Formula & Case & Method & Remark & E$_a$ from the adsorbed reactant [eV] \\
\hline
N$_2$* → 2 N* on NH-precovered Ru(10$\bar{1}$5) (8.9 NH/nm²) & in-plane cell area 1.35 nm² & RPBE//rev-vdW-DF2 & the barrier may be too high, as the path starts above the reactants' lowest state; the reactant is unbound in this method, so this means little & 1.36 \\